Crystal & Theory & Remark & Result \\
\hline
1L-PdSe$_{2}$/tantalum diselenide interface & r²SCAN+rVV10 with HSE06 band edges & this method failed a lab check: a barrier's change between two contacts, against spectra & Schottky barrier Φ$_{n}$ 1.67 eV; Schottky barrier Φ$_{p}$ 0.571 eV \\
gold(111) [Fm$\bar{3}$m]/arsenic telluride (100) [C2/m] interface & r²SCAN+rVV10 & this method failed a lab check: work of separation & work per unit area to separate the interface into two free surfaces 0.699 J/m2 \\
Ga$_{0.5}$In$_{0.5}$P/In$_{0.375}$Al$_{0.625}$As$_{0.875}$P$_{0.125}$ heterojunction, (001) orientation, at the in-plane lattice constant of GaAs & HSE06 with spin–orbit coupling & - & CBO (second layer − the first layer) 0.0371 eV; VBO (first layer − the second layer) -0.217 eV; calculated band gap of the first layer 1.94 eV; calculated band gap of the second layer 1.76 eV \\
aluminum antimonide (110) [F$\bar{4}$3m]/calcium oxide (100) [Fm$\bar{3}$m] interface, lattice match 2 & r²SCAN+rVV10 & - & work per unit area to separate the interface into two free surfaces 0.501 J/m2; minimum atom–atom distance between film and substrate 1.76 Å; interface dipole potential 1.55 eV \\
PrCd(110) [Pm$\bar{3}$m]/beryllium fluoride (01$\bar{1}$1) [P3$_{1}$21] interface, lattice match 2 & r²SCAN+rVV10 & this method failed a lab check: work of separation & work per unit area to separate the interface into two free surfaces 0.852 J/m2 \\
VRh$_{3}$(110) [Pm$\bar{3}$m]/copper aluminum disulfide (110) [I$\bar{4}$2d] interface & r²SCAN+rVV10 & this method failed a lab check: work of separation & work per unit area to separate the interface into two free surfaces 2.86 J/m2 \\
rubidium oxide (111) [Fm$\bar{3}$m]/silica(01$\bar{1}$1) [P3$_{2}$21] heterojunction, lattice match 2 & r²SCAN+rVV10 with HSE06 band edges & - & VBO (film − the substrate) 6.29 eV; CBO (film − the substrate) 1.17 eV \\
yttrium disilicide (101) [I4$_{1}$/amd]/Bi$_{2}$Se$_{3}$O$_{10}$(100) [C2/c] interface & r²SCAN+rVV10 & this method failed a lab check: work of separation & work per unit area to separate the interface into two free surfaces 1.72 J/m2 \\
Fm-3m Ag(110) on Cmc21 ZrGeTe4(010) & r²SCAN+rVV10 with HSE06 band edges & this method failed a lab check: a barrier's change between two metals on one substrate & Schottky barrier Φ$_{n}$ 0.502 eV; Schottky barrier Φ$_{p}$ 0.136 eV \\
Pmmn Cu3Sn(021) on Pnma Ni2Si(101) & r²SCAN+rVV10 & - & work per unit area to separate the interface into two free surfaces 2.78 J/m2; minimum atom–atom distance between film and substrate 2.31 Å; ΔΦ (film relative to the substrate) -0.454 eV \\
I41/amd Zr9S2(110) on Pnma MoO3(100) & r²SCAN+rVV10 with HSE06 band edges & this method failed a lab check: a barrier's change between two metals on one substrate & Schottky barrier Φ$_{n}$ 0.141 eV; Schottky barrier Φ$_{p}$ 3.06 eV \\
vertical ZrSeS/MoTeS heterostructure of monolayers & r²SCAN+rVV10 with HSE06 band edges & - & CBO (top layer − the bottom layer) -0.116 eV \\
I-42d SiO2(110) on F-43m BeSe(110) & r²SCAN+rVV10 with HSE06 band edges & - & VBO (film − the substrate) -3.24 eV; CBO (film − the substrate) 1.25 eV \\
tantalum(100) [Im$\bar{3}$m]/barium zirconate (100) [Pm$\bar{3}$m] interface & r²SCAN+rVV10 & this method failed a lab check: work of separation & work per unit area to separate the interface into two free surfaces 2.12 J/m2 \\
platinum manganese (110) [P4/mmm]/lanthanum(110) [Fm$\bar{3}$m] interface & r²SCAN+rVV10 & - & work per unit area to separate the interface into two free surfaces 2.71 J/m2; minimum atom–atom distance between film and substrate 2.82 Å; ΔΦ (film relative to the substrate) 1.61 eV \\
calcium oxide (100) [Fm$\bar{3}$m]/barium titanate (110) [P4mm] interface & r²SCAN+rVV10 & - & work per unit area to separate the interface into two free surfaces 0.685 J/m2; minimum atom–atom distance between film and substrate 2.28 Å; interface dipole potential -0.500 eV \\
NbPd$_{3}$(001) [I4/mmm]/lead fluorobromide (001) [P4/nmm] interface & r²SCAN+rVV10 & - & minimum atom–atom distance between film and substrate 2.74 Å; interface dipole potential 0.0835 eV \\
silver(111) on a BaO-ended barium zirconate (001) (cubic perovskite type) substrate & r²SCAN+rVV10 & - & vertical distance across the interface 2.86 Å \\
platinum(110) [Fm$\bar{3}$m]/beryllium sulfide (110) [F$\bar{4}$3m] interface & r²SCAN+rVV10 & - & minimum atom–atom distance between film and substrate 2.26 Å; interface dipole potential 0.214 eV \\
terbium arsenide (100) [Fm$\bar{3}$m]/Bi$_{2}$Al$_{4}$O$_{9}$(100) [Pbam] interface & r²SCAN+rVV10 & this method failed a lab check: work of separation & work per unit area to separate the interface into two free surfaces 0.208 J/m2 \\
a-B$_{2}$Hf$_{2}$O$_{7}$/gallium nitride & r²SCAN with hybrid band edges & a learned potential made the glass; this method failed a lab check: barrier for electrons & conduction band offset (CBO, the insulator minus the semiconductor) 2.79 eV \\
ruthenium disulfide (100) [Pa$\bar{3}$]/barium oxide (100) [Fm$\bar{3}$m] interface & r²SCAN+rVV10 & - & work per unit area to separate the interface into two free surfaces 0.582 J/m2; minimum atom–atom distance between film and substrate 3.18 Å; interface dipole potential 1.23 eV \\
palladium(II) selenide (110) [P4$_{2}$/mbc]/thulium nitride (100) [Fm$\bar{3}$m] interface & r²SCAN+rVV10 & - & work per unit area to separate the interface into two free surfaces 0.452 J/m2; minimum atom–atom distance between film and substrate 2.94 Å; interface dipole potential 1.20 eV \\
Fd-3m YPt2(111) on Fm-3m ZrO2(111) & r²SCAN+rVV10 & this method failed a lab check: work of separation & work per unit area to separate the interface into two free surfaces 1.81 J/m2 \\